Calculated properties

sodium trihydrogen selenite (NaH3Se2O6) (space group P21/c, no. 14) | r2SCAN+rVV10 | calculated band gap 4.7 eV [experiment: optical gap 4.95 eV (α, single crystal, 293 K, optical absorption edge)]
Sc2MoO6 (space group P321) | HSE06 hybrid DFT | calculated band gap 3.7 eV